Calculations on HgF2 in P63mc, hexagonal with r2SCAN+D4 yield a ΔHf of -1.58 eV per atom. In the lab, HgF2 (Fm-3m) shows a formation enthalpy of -422.58 kJ/mol (298 K). With r²SCAN, we obtain for Ba2InTaO6 in Fm-3m a ΔHf of -2.98 eV per atom. With r²SCAN, we obtain for YMg2ZnN3 in P63/mmc, hexagonal a ΔHf of -1.03 eV per atom. With r²SCAN, we obtain for YRhSn in P-62m, hexagonal a ΔHf of -0.95 eV per atom. With r2SCAN+D4, we obtain for SbTeBr in Pnma a ΔHf of -0.38 eV per atom. With HSE, we obtain for Li4(CN2)F2 in C2/m a ΔHf of -1.71 eV per atom. With r²SCAN, we obtain for TaNbS4 in P-3m1, trigonal a ΔHf of -1.17 eV per atom. Calculations on KC2N3 in P2/c with HSE06+D3 yield a ΔHf of -0.25 eV per atom. Calculations on RuP3 in Pnma with r²SCAN yield a ΔHf of -0.49 eV per atom. Calculations on LiAlI4 in Pc, monoclinic with r2SCAN+rVV10 yield a ΔHf of -0.97 eV per atom. With r2SCAN+rVV10, we obtain for TiIrBi in F-43m, cubic a ΔHf of -0.55 eV per atom. Calculations on Pr4Sc3Rh5O18 in P21, monoclinic with r²SCAN yield a ΔHf of -2.55 eV per atom. With r2SCAN+rVV10, we obtain for RuSb2Te in P21/c, monoclinic a ΔHf of -0.31 eV per atom. Calculations on ZnAl3ZrN5 in R3m, rhombohedral with r2SCAN+rVV10 yield a ΔHf of -1.44 eV per atom. Calculations on RbSO4F in P-1, triclinic with r2SCAN+rVV10 yield a ΔHf of -1.47 eV per atom. Calculations on NaSrP in P-62m, hexagonal with HSE yield a ΔHf of -0.90 eV per atom.